DFT results

r2SCAN predicts that the neutral La vacancy (V(La)) in anti-Th3P4-type La4Sb3 (supercell size: 28 atoms) (remark: doubtful) has a density of states within about 0.4 eV of the Fermi energy of 0.836 states/eV per atom.
PBE predicts that trigonal ordered Al0.5Ga0.5BP2 (space group P3m1, trigonal) (remark: doubtful) has a calculated largest eigenvalue gap in the neighborhood of the Fermi level of 0.433 eV and a calculated energy of the lowest unoccupied state relative to the highest occupied state of 0.433 eV.
WC gives Hf-site Zr (Zr(Hf)) (next to 4 C and 2 N) in tetragonal CHfNTi (space group P4mm, tetragonal) (25% Zr-doped) a density of states within about 0.4 eV of the Fermi energy of 0.269 states/eV per atom.
r2SCAN+rVV10 gives the (001) surface of Cu (space group Fm-3m) (14.3 Å film) a vacuum work function of 4.62 eV. When it is measured, the work function is 4.59 eV (fcc, single crystal, (001) face).
RPBE gives the neutral Ni vacancy (V(Ni)) in rhombohedral nickel(II) oxide (NiO) (space group R-3m, rhombohedral) (O-rich environment, 28 atoms per supercell) (remark: doubtful: it includes the strain energy of another functional's geometry) a formation energy E_f of -1.04 eV.
PBE predicts that a 2D sheet of PtS8Ta3 has a density of states within about 0.4 eV of the Fermi energy of 0.535 states/eV per atom and a highest zone-center phonon frequency of the computed cell of 339.8 cm-1.
PBEsol predicts that S-site Se (Se(S)) in 2H-zinc sulphide (1 of 18 replaced) (remark: doubtful: it includes the strain energy of another functional's geometry) has a ΔE_sub of 0.37 eV.
LDA gives the (11-20) surface of CuPt-ordered InGaP2 (space group R3m) (4.0 Å film) (remark: doubtful: it includes the strain energy of another functional's geometry) a surface formation energy of 0.68 J/m^2.
MACE-MPA-0 (machine-learned potential) gives La2AlGaO6 (space group C2/m) an E_form of -3.15 eV atom⁻¹.
PBEsol gives monoclinic ordered Si0.5Sn0.5 (space group Cm, monoclinic) a volumetric mass density of 4.558 g/cm^3, a mean NN distance of 2.490 Å, an a-axis length of 13.98 Å, a lattice parameter b of 4.226 Å, a cell length c of 11.99 Å and a β angle of the conventional unit cell of 115.1 degrees.
LDA predicts that the neutral Mg vacancy (V(Mg)) (site 2 of 2) in monoclinic ordered Mg0.5Zn0.5O (space group C2/m, monoclinic) (supercell size: 32 atoms) has an average outward breathing displacement of the defect's nearest neighbours of 0.209 Å and a largest atomic shift in the host crystal of 0.286 Å.
r2SCAN gives a 2D sheet of ordered Al0.25Ga0.75Te0.25Se0.25S0.5 a mean NN distance of 2.416 Å, a vertical distance between the top and bottom atoms of 4.859 Å, an a-axis length of 3.760 Å, a lattice parameter b of 6.498 Å, a mean separation ⟨d⟩ between gallium and its 4 closest neighbors of 2.479 Å and a mean separation ⟨d⟩ between aluminum and its 4 closest neighbors of 2.378 Å.